Crystal	Space group	Method	Result
zirconium nickel germanide (ZrNiGe)	Pnma	DFT (r2SCAN)	mean phonon frequency ⟨ω⟩ for Zr atoms 175 cm-1; mean phonon frequency ⟨ω⟩ for Ni atoms 175 cm-1; mean phonon frequency ⟨ω⟩ for Ge atoms 201 cm-1
Ba3MgIr2O9	P63/mmc	DFT (r2SCAN)	first moment of the normalized phonon density of states 301 cm-1; θ_D (from mean phonon frequency) 578 K; largest frequency gap in the phonon band structure 75 cm-1; zero-point energy (ZPE) 56.1 meV atom⁻¹; isochoric specific heat capacity (298 K) 0.316 J g⁻¹ K⁻¹